First-principles data

When cubic ThGd (space group Pm$\bar{3}$m) is calculated with SevenNet-0 (machine-learned potential) (remark: not the ground state), the elastic constant C11 is 33.23 GPa, the elastic constant C12 is 45.75 GPa and the elastic constant C44 is 9.16 GPa.
We ran MACE-MPA-0 (machine-learned potential) on CsAuC2N2 (space group R-3) and found that its elastic constant C11 is 12.15 GPa, its elastic constant C12 is 11.95 GPa, its elastic constant C13 is 13.88 GPa, its elastic constant C33 is 22.37 GPa and its elastic constant C44 is 5.24 GPa.
When rhombohedral Ga$_{2}$SbBr (space group R$\bar{3}$m) is calculated with PET-MAD-S 1.6 (machine-learned potential), the elastic constant C11 is 51.30 GPa, the elastic constant C12 is 26.63 GPa, the elastic constant C13 is 18.81 GPa, the elastic constant C33 is 54.12 GPa and the elastic constant C44 is -7.19 GPa.
When rutile hafnium(IV) oxide (space group P4$_{2}$/mnm) is calculated with DFT (LDA) (remark: doubtful), the elastic constant C11 is 298.0 GPa, the elastic constant C12 is 217.7 GPa, the elastic constant C13 is 168.9 GPa, the elastic constant C33 is 516.0 GPa and the Poisson's ratio (Hill average) is 0.305. As measured, HfO2 (phase not stated) has a Poisson's ratio of 0.25 (bulk value).
We ran MACE-MPA-0 (machine-learned potential) on trigonal C$_{13}$Si$_{3}$ (space group P3m1) and found that its elastic constant C11 is 596.4 GPa, its elastic constant C12 is 87.32 GPa, its elastic constant C13 is 56.98 GPa, its elastic constant C33 is 405.8 GPa and its elastic constant C44 is -86.78 GPa.
When ZrSe2 (space group Fm-3m) is calculated with MACE-MPA-0 (machine-learned potential), the elastic constant C11 is 105.7 GPa, the elastic constant C12 is 63.03 GPa and the elastic constant C44 is -6.44 GPa.
We ran MACE-MPA-0 (machine-learned potential) on SnZnSSe (space group R3m) and found that its elastic constant C11 is 51.01 GPa, its elastic constant C12 is 27.13 GPa, its elastic constant C13 is 14.74 GPa, its elastic constant C33 is 41.57 GPa and its elastic constant C44 is -15.93 GPa.
When trigonal PbHgS$_{2}$ (space group P3m1) is calculated with DFT-PBE (remark: doubtful: the cell is unstable against strain in DFT), the elastic constant C11 is 50.95 GPa, the elastic constant C12 is 29.72 GPa, the elastic constant C13 is 25.80 GPa, the elastic constant C33 is 44.67 GPa and the elastic constant C44 is -11.68 GPa.
We ran MACE-MPA-0 (machine-learned potential) on tetragonal W$_{5}$Co$_{2}$MnNi$_{2}$ (space group P4/mmm) and found that its elastic constant C11 is 224.5 GPa, its elastic constant C12 is 328.4 GPa, its elastic constant C13 is 201.7 GPa, its elastic constant C33 is 397.1 GPa and its elastic constant C44 is 84.83 GPa.
When Sr2RuTiO6 (space group I4/m) is calculated with MACE-MPA-0 (machine-learned potential), the elastic constant C11 is 236.1 GPa, the elastic constant C12 is 107.2 GPa, the elastic constant C13 is 117.5 GPa, the elastic constant C33 is 257.5 GPa and the elastic constant C44 is -39.61 GPa.
We ran PET-OMAD-S (machine-learned potential) on cubic Nb$_{3}$Ga (space group Pm$\bar{3}$m) (remark: doubtful: the cell is unstable against strain in DFT) and found that its elastic constant C11 is 116.9 GPa, its elastic constant C12 is 158.8 GPa and its elastic constant C44 is 79.37 GPa.
When trigonal CoAu$_{2}$InSb (space group P3m1) is calculated with SevenNet-l3i5 (machine-learned potential), the elastic constant C11 is 73.60 GPa, the elastic constant C12 is 128.2 GPa, the elastic constant C13 is 58.64 GPa, the elastic constant C33 is 53.17 GPa and the elastic constant C44 is 7.06 GPa.
We ran PET-OMat-S (machine-learned potential) on K2LiInCl6 (space group P4/mmm) and found that its elastic constant C11 is 52.75 GPa, its elastic constant C12 is 12.10 GPa, its elastic constant C13 is 8.82 GPa, its elastic constant C33 is 19.58 GPa and its elastic constant C44 is 0.27 GPa.
We ran PET-OMat-S (machine-learned potential) on cubic RuNiSi (space group F$\bar{4}$3m) and found that its elastic constant C11 is 193.6 GPa, its elastic constant C12 is 181.5 GPa and its elastic constant C44 is -4.12 GPa.
We ran SevenNet-l3i5 (machine-learned potential) on cubic TiGe (space group F$\bar{4}$3m) (remark: doubtful: the cell is unstable against strain in DFT) and found that its elastic constant C11 is 38.60 GPa, its elastic constant C12 is 35.59 GPa and its elastic constant C44 is -1.07 GPa.
We ran SevenNet-0 (machine-learned potential) on tetragonal MgScGaC$_{2}$ (space group P$\bar{4}$m2) and found that its elastic constant C11 is 112.1 GPa, its elastic constant C12 is 155.1 GPa, its elastic constant C13 is 58.83 GPa, its elastic constant C33 is 225.0 GPa and its elastic constant C44 is 40.02 GPa.
We ran MACE-MPA-0 (machine-learned potential) on trigonal lanthanum scandium oxide (space group P3m1) (remark: doubtful: the cell is unstable against strain in DFT) and found that its elastic constant C11 is 152.1 GPa, its elastic constant C12 is 132.8 GPa, its elastic constant C13 is 62.00 GPa, its elastic constant C33 is 117.5 GPa and its elastic constant C44 is 45.19 GPa.
We ran SevenNet-l3i5 (machine-learned potential) on cubic Zn$_{3}$Bi$_{2}$ (space group Pn$\bar{3}$m) and found that its elastic constant C11 is 33.19 GPa, its elastic constant C12 is 35.18 GPa and its elastic constant C44 is 0.90 GPa.
We ran CHGNet 0.3.0 (machine-learned potential) on B2 ruthenium monosilicide and found that its elastic constant C11 is 253.5 GPa, its elastic constant C12 is 235.1 GPa and its elastic constant C44 is -6.85 GPa.
We ran PET-OMat-S (machine-learned potential) on rhombohedral MgPb (space group R$\bar{3}$m) (lattice fixed to that of InPb) and found that its elastic constant C11 is 22.50 GPa, its elastic constant C12 is 19.46 GPa, its elastic constant C13 is 36.85 GPa, its elastic constant C33 is -10.55 GPa and its elastic constant C44 is 3.71 GPa.
We ran DFT-PBEsol on hexagonal ordered K$_{0.5}$Li$_{0.5}$Se (space group P6$_{3}$/mmc) (remark: doubtful: the cell is unstable against strain in DFT) and found that its elastic constant C11 is 32.92 GPa, its elastic constant C12 is 17.72 GPa, its elastic constant C13 is 15.26 GPa, its elastic constant C33 is 43.03 GPa and its elastic constant C44 is -176.9 GPa.
We ran GFN1-xTB (tight binding) on trigonal ordered Sn$_{0.25}$Si$_{0.75}$ (space group P3m1) (lattice fixed to that of GeSi$_{3}$) and found that its elastic constant C11 is 145.2 GPa, its elastic constant C12 is 87.27 GPa, its elastic constant C13 is 75.32 GPa, its elastic constant C33 is 184.3 GPa and its elastic constant C44 is -5.46 GPa.
When rhombohedral PtPdNi$_{4}$ (space group R$\bar{3}$m) is calculated with PET-OMat-S (machine-learned potential), the elastic constant C11 is 345.3 GPa, the elastic constant C12 is 146.4 GPa, the elastic constant C13 is 34.20 GPa, the elastic constant C33 is 354.5 GPa and the elastic constant C44 is -25.68 GPa.
When ScTlGe (space group F-43m) is calculated with DFT-PBE (remark: doubtful: the cell is unstable against strain in DFT), the elastic constant C11 is 14.85 GPa, the elastic constant C12 is 62.50 GPa and the elastic constant C44 is -26.80 GPa.